Simulation summary

When V_O + H near the interface of o-Hf0.5Zr0.5O2(100) on amorphous SiO2 (distance from interface 1 into the amorphous SiO2: 5.7 Å) is calculated with DFT (r2SCAN) (remark: one site in one model; includes a wider rearrangement of the stack; the passivant doesn't stay bonded at the defect; not checked against measurements), the binding energy (positive if bound) relative to interstitial H 2.8 Å into the amorphous SiO2 (Fermi level at the VBM of orthorhombic Hf0.5Zr0.5O2) is -1.14 eV.